amorphous mixed oxide of indium, gallium and zinc in the atomic proportions 2:1:1, O atom (bonded to 1 In and 2 Ga; 3.47 Å from the defect) at an O vacancy with one H 3.7 Å away (charge -1; as H on metal; the missing O was bonded to 1 In, 1 Ga and 1 Zn; the metals nearest to the vacant site are In at 2.2 Å, In at 2.6 Å, Ga at 3.3 Å, Zn at 3.6 Å and Ga at 3.8 Å) | r²SCAN (remark: not checked against measurements; a learned potential made the glass; it may ionize in a larger cell; metals trap two of the electrons, and in HSE06 such forms are almost never as stable as charge +1; includes a lasting rearrangement of the glass; without the cell's charged background, about 0.2 eV higher per unit of positive charge; with the core hole its sign may differ) | initial-state contribution to the O 1s binding energy shift from the average over O atoms in the defect-free film 0.31 eV | change in the atom's initial-state O 1s binding energy on introducing the defect -0.06 eV
Si3N4/GaN stack with interfaces on the polar GaN faces, N atom (bonded to 2 Si at 1.72 Å and 1 Ga at 1.90 Å; 2.8 Å from the defect's centre; 1.2 Å into the amorphous Si3N4 from the interface at the Ga face (0001) of GaN) at an N dangling bond (backed by two Si and one Ga) (charge 0; spin moment 1 μB; 1.3 Å into the amorphous Si3N4 from the interface at the Ga face (0001) of GaN) in a stack | HSE06 (remark: one small model of the interface; the carrier is trapped on other atoms nearby) | ground-state intrinsic atomic orbital charge q_IAO of N -1.05 e
amorphous Ga-Zn oxide (Ga:Zn = 1:1), Zn atom (bonded to 4 O at 1.91 to 2.11 Å), defect-free, quenched sample 4 | r²SCAN with semicore states (remark: such values missed their lab check; a learned potential made the glass) | ⁶⁷Zn quadrupole coupling constant (C_Q) -31.6 MHz
beta-Ga2O3, tin-on-gallium substitution neighboring a nitrogen-on-oxygen substitution (SnGa–NO), charge +1, spin 1/2, on the Ga site with 6 O at a mean 2.00 Å and the O site with 3 Ga at a mean 1.87 Å, about Cs symmetry, nucleus: N with 2 Ga at 1.89 Å and 1 Sn at 2.05 Å, part of the defect and with the most spin | r²SCAN on HSE06 geometries | ¹⁴N nuclear quadrupole coupling constant 3.90 MHz | net unpaired spin inside the atomic Voronoi polyhedron 0.856 electrons
In on Si's site with added H near the interface of pseudomorphic Si0.75Ge0.25 on Si(001), at a depth of 3.4 Å in the Si from interface 1 | HISS (remark: one site in one model; the passivant doesn't stay bonded at the defect; not checked against measurements) | H binding energy at fixed charge state q = -1 (free-atom reference, positive = bound) 0.19 eV
Si(100)-(2×1):H,OH with one of each on every dimer and all OH along the same edge of the row, surface O atom (bonded to H, and to Si of the adsorbate; donating an H bond to O; 0.6 Å above the adsorbate-free surface's top heavy atom) beside reacted SiCl2 (turned into Cl2HOSi (with OH from the slab, on Si)), coverage = 0.85/nm2 | r²SCAN+rVV10 (remark: the surface is metastable, as it has a lower form; other products may be lower) | bond length d(O-H) 0.98 angstrom | surface–adsorbate O–Si bond length 1.62 angstrom | H-to-acceptor separation in the H bond donated to oxygen 1.77 angstrom
CuAu-I ordered In0.5Ga0.5As, carbon-on-arsenic substitution neighboring a carbon-on-arsenic substitution (CAs–CAs), ordered alloy, lowest-energy configuration for each charge state | DD-r²SCAN (remark: the pair may not be bound; not checked against measurements) | E(2+/2−) - E_VBM 0.40 eV | pressure coefficient of ε(+2/-2) − E_V -78 meV/GPa | pressure dependence of the (+2/-2) level depth below E_C, d(E_C − E_T)/dP 178 meV/GPa
Ta4N5 (tantalum nitride) (space group I4/m), iron interstitial (Fe_{i}) | r²SCAN (remark: not checked against measurements) | E_sol(Fe) vs. bulk Fe 1.89 eV
the aqueous cleavage of the Ga-N bond of Ga(OH)F(H2O)-NHGa(OH)2(H2O) (a cluster model of GaN) by acid hydrolysis with H3O⁺, 3 further explicit waters, etchant at 1 mol/L, hydrolysis | ωB97M-V/SMD//B3LYP-D4 (remark: this method missed its lab check; the change with temperature is unreliable; the metal has fewer neighbors than in many solids, so may react far more easily than its film; the metal may hold too few waters; ωB97M-V's barriers on metals are below measured ones; forms with a further bridge, which can be much lower, were left out) | Gibbs free energy of activation ΔG‡ at 80 °C for the greatest climb from the reactants or any previously reached minimum 71.1 kJ/mol | log10(k_Eyring/s⁻¹) per bond at 80 °C with 1 mol/L etchant 2.4 | Gibbs free energy of activation ΔG‡ at 160 °C for the greatest climb from the reactants or any previously reached minimum 75.5 kJ/mol | log10(k_Eyring/s⁻¹) per bond at 160 °C with 1 mol/L etchant 3.9
layered hexagonal (held flat) AlN with Mg on 8.33% of the cation sites and Hf on 8.33% of the cation sites, clamped to the wurtzite phase's (0001) plane at +2% biaxial strain, one quasi-random Al40Mg4Hf4N48 cell | HSE06 on r²SCAN+rVV10 geometries (remark: not checked against measurements) | valence band maximum relative to that of the wurtzite film, aligned at the anions 0.93 eV | conduction-band minimum (CBM) position vs. that of the WZ film, with energies lined up at the anions 0.20 eV
the reaction AlI3* → AlI2* + I* on Al-terminated Ni2Al3(10-11) | rev-vdW-DF2 (remark: this method puts whole depositions too far uphill) | Δ_rE for separately adsorbed species -0.09 eV
monoclinic HfO2, vacant oxygen site neighboring a barium-on-hafnium substitution (VO–BaHf), oxygen site having 3 hafnium neighbours, mean distance 2.08 Å, excess of spin-up over spin-down worth 1 μB at charge +1 and 0 μB at charge 0 | HISS (remark: one charge is never the lowest (negative U); such values missed their lab check) | E_em^vert (e⁻ capture, initial q = +1) 3.94 eV
otherwise bare InN(10-10), reaction AlCl3(g) + NH2* → NH(AlCl2)* + HCl(g) (exchange with a surface group; the two bonds swap partners) at a surface In atom, H on an adjacent N, 1.61 nm² surface cell | RPBE//r²SCAN+rVV10 (remark: not checked against measurements; the surface rearranged as it relaxed) | reactant adsorption energy (negative if bound) -2.31 eV
W substituting for Si at the (113) twin boundary in C54 TiSi2, 1.4 solute atoms per nm², with a the shortest axis and c the longest | r²SCAN | minimum W-Si internuclear distance 2.62 angstrom | minimum W-Ti internuclear distance 2.67 angstrom | Bader-analysis charge state of the tungsten solute (negative = electrons gained) -0.01 e | extra boundary-normal displacement of the grains compared with the clean boundary (positive = expansion) 0.05 angstrom
Nb in the symmetric tilt Σ3(112)/[1-10] GB of fcc Cu, solute coverage of one atom per 0.63 nm² | PBEsol (remark: the same calculation in r2SCAN missed its lab check) | impurity segregation energy from substitutional solution in bulk copper, energetically most favourable site (negative if bound) -0.33 eV
missing O atom with F added, near the boundary of amorphous HfO2 on amorphous SiO2, depth in a-HfO2 = 2.7 Å, relative to interface 1 | r²SCAN (remark: one site in one model; not checked against measurements) | F binding energy at fixed charge state q = +1 (free-atom reference, positive = bound) 6.90 eV | F binding energy at fixed charge state q = 0 (free-atom reference, positive = bound) 6.48 eV
amorphous gallium zinc oxide with an atomic Ga:Zn ratio of 5:1, O atom (bonded to 3 Ga; 3.79 Å from the defect) at an O vacancy holding one H (charge +1; as H on metal; the missing O was bonded to 3 Ga; nearest metals Ga at 1.8 Å, Ga at 1.8 Å, Ga at 2.0 Å, Zn at 2.9 Å and Ga at 3.0 Å) | LAK on r²SCAN geometries (remark: such values missed their lab check; a learned potential made the glass) | C_Q(¹⁷O) 5.22 MHz
ZrSi2 by thermal ALD from ZrF4 (first pulse) and SiH3Cl (second pulse) on the Si-terminated ZrSi2(021) surface (axes c < a < b), doses: 10 Pa for 2 s then 100 Pa for 10 s, with 5 s purges | a mean-field microkinetic model on RPBE//rev-vdW-DF2 (worse than guessing on published processes) (remark: this model missed its lab check; some by-products' volatility is assumed; no growth of ZrSi2; that may be false, as this functional puts deposition too far uphill) | net Si loading per cycle at T = 400 °C 0.014 atoms/nm² | net Zr loading per cycle at T = 400 °C 0.014 atoms/nm²
hydroxylated (-111) surface of monoclinic ZrO2 with 4.5 bridging OH groups per nm², Cl atom (in CH3AlCl; bonded to Al, and to Zr of the surface) of the adsorbed product of the step O-H* + AlMe2Cl → O-AlMeCl* + CH4, coverage = 0.75/nm2 | r²SCAN+rVV10 (remark: the product may have lower forms) | bond length d(Cl-Al) 2.23 angstrom | Cl–Zr(surf) bond length 2.79 angstrom | Δz above the uppermost heavy atom of the adsorbate-free surface 1.4 angstrom
Ge, divacancy (VGe–VGe), spin state with total moment 1 μB for defect charge -1 and 2 μB for defect charge -2 | HISS (remark: the spin is unsure; this method missed its lab check) | E(−/2−) - E_VBM 0.56 eV | E_CBM - E(−/2−) 0.51 eV
GeSe2 in non-crystalline form, one H2 molecule, bottleneck of one cell, d(center–nearest atom) = 2.21 Å in the unperturbed host, guest–host d_min = 2.72 Å for H···Se | r²SCAN+rVV10 (remark: not checked against measurements; a learned potential made the glass) | activation energy of permeability (peak of the lowest-barrier path across the glass, gas-phase reference) 0.33 eV | E_TS − E_min for diffusion (TS: highest point of the easiest path through the glass, min: lowest-energy site) 0.44 eV | ZPVE contribution to the permeation energy barrier 0.08 eV
gas-phase dissociative electron attachment e⁻ + SiF3(iPr-amd) → SiF2(iPr-amd)⁻ (rearranged) + F, iPr-amd: N,N'-diisopropylacetamidinato | B2GP-PLYP-D3(BJ)//ωB97X-D3(BJ) (remark: not checked against measurements) | thermochemical reaction threshold ΔE(0 K) 5.15 eV
splitting of adsorbed CH3CH2CH2CH3 into adsorbed CH3CH2CH2CH2 and one hydrogen adatom on the silicon-terminated (210) face of HfSi (axis lengths b < c < a) | RPBE//rev-vdW-DF2 | E_a,app (from the gas-phase reactant) 1.44 eV
bare Co(0001), ordered monolayer of the phosphonic acid C7H9O3P (R-PO(OH)2 → RPO3H* + ½ H2, R = benzyl), 3.81 molecules per nm², 2 per cell | rev-vdW-DF2 (remark: this kind of calculation missed its lab check) | monolayer thickness d between the uppermost atoms of the uncoated substrate and of the molecules, neglecting H 7.5 angstrom
gas-phase dissociative ionization e⁻ + SbMe2Ph → SbMe2 + Ph⁺ + 2 e⁻ | PBE0-D3(BJ)//ωB97X-D3(BJ) (remark: not checked against measurements) | thermochemical reaction threshold ΔE(0 K) 11.13 eV
(-111)-oriented HfF4 surface, ligand transfer F* + Hacac → acac* + HF, which hands acac to a top Hf atom (originally bonded to 6 F), cell area 1.78 nm² | r²SCAN+rVV10 (remark: not checked against measurements) | reactant adsorption energy before reaction (negative means binding) -1.75 eV | reaction energy at infinite separation of both reactants and products -0.87 eV | energy of the adsorbed product state with respect to the separated reactants -1.42 eV | E_des of the gaseous product 0.55 eV
V_O in a-In-Sn-O (In:Sn = 9:1), O environment 3In + 1Sn, 5-site mean, E_F at the conduction band edge, with respect to ½O2 | HSE06 (remark: a learned potential made the glass; not checked against measurements) | E_form, charge state +2 2.10 eV
amorphous mixed oxide of indium, gallium and zinc in the atomic proportions 4:1:1, O atom (bonded to 2 In and 1 Ga; 3.10 Å from the defect) at an O vacancy (charge 0; the missing O was bonded to 3 In and 1 Zn; nearest metals In at 1.9 Å, In at 2.2 Å, Zn at 2.5 Å, In at 2.6 Å and Ga at 3.2 Å) | HSE06 on r²SCAN geometries (remark: such values missed their lab check; a learned potential made the glass) | C_Q(¹⁷O) 3.86 MHz
α-cristobalite SiO2 (101) with silanol number α_OH = 4.9 nm⁻² (single silanols), Sb atom (in C6H18ClSb2Si2; bonded to 2 Si and Sb) of the adsorbed product of the step O-SbCl2* + Sb(SiMe3)3 → O-SbCl(Sb(SiMe3)2)* + SiMe3Cl (earlier: SbCl3 binds at O-H and loses Cl as HCl), coverage = 0.61/nm2 | r²SCAN on r²SCAN+rVV10 geometries (remark: the product may have lower forms; less sure, as electrons probably drifted into a level that the hole pulls down) | atoms-in-molecules (AIM) charge on Sb with the core vacancy present and its charge counted -0.65 e | Bader electrons gained by the adsorbate upon core-hole creation (overestimates the charge transfer) 0.14
2H-MoSe2, cobalt interstitial (Co_{i}) | DD-RSH-CAM (remark: a lower state may be missing; this method missed its lab check on levels) | zero-phonon line energy E_ZPL for capture of an electron by the defect with charge +2 0.73 eV | lattice reorganization energy λ (e⁻ capture, initial q = +2) 0.06 eV | vertical emission energy for radiative electron capture by the +2 state 0.67 eV | full width at half maximum of the emission band at 300 K for electron capture at charge +2 0.13 eV
the reaction HCHO* → CH2* + O* on Rh(111) precovered with 1.9 (MeCp) per nm², 1.57 nm² cell | rev-vdW-DF2 (remark: this method missed its lab check on clean surfaces' barriers) | activation energy from the adsorbed reactant 1.05 eV | E_a,rev (from separately adsorbed products) 1.32 eV
near-interface C dangling bond (3 × Si back bonds) with NH2 added, SiO2 on polar 4H-SiC faces, 1.0 Å inside 4H-SiC from interface 2, SiO2/4H-SiC on the (000-1) C face | HSE06 (remark: one site in one model; the site was built around H, so may be tight; a lower structure may be missing; its depth differs with its charge; not checked against measurements) | E_B vs. free NH2 radical, positive if bound, constant charge +1 3.17 eV | E_B vs. free NH2 radical, positive if bound, constant charge 0 2.38 eV | binding energy (positive if bound) relative to a free NH2 radical (Fermi level at the VBM of 4H-SiC) 2.98 eV | binding energy (positive if bound) relative to a free NH2 radical (Fermi level at mid-gap of 4H-SiC) 2.38 eV | binding energy (positive if bound) relative to a free NH2 radical (Fermi level at the CBM of 4H-SiC) 1.02 eV